DFT results

amorphous phase of InGaZnO4 (3 K/ps quench), In atom (bonded to 5 O; 2.86 Å from the defect) at interstitial H (charge -1; as H on metal; nearest metals Zn at 1.6 Å, Zn at 1.7 Å, Ga at 2.7 Å, In at 2.9 Å and In at 3.3 Å)
functional: LAK on r²SCAN geometries
remark: such values missed their lab check, which had only other elements; a learned potential made the glass; usually not the lowest form at this charge
¹¹⁵In quadrupolar coupling constant C_Q: 301 MHz